Simulation summary

[HISS] indium dangling bond with two P neighbours and one O neighbour plus an added Cl atom, near an Al2O3/InP(001) (In-terminated) interface, 0.3 Å inside InP from interface 2, where its bottom cation-terminated (001) surface meets Al2O3 (remark: one site in one model; shallow levels aren't counted; a lower structure may be missing; the passivant also bonds to other atoms): sole stable charge state within the InP band gap = 0.00 e